Calculated properties

## 2H-WSe2 (P63/mmc), tantalum dopant on a tungsten site, 2H polytype, at the measured lattice, charge -1, atom: Se with 2 W at 2.53 Å and 1 Ta at 2.56 Å, 2.6 Å from the defect
DFT-r2SCAN results
Bader charge of Se (ground state): -0.63 e
change in the Bader charge of Se (from the perfect crystal): -0.09 e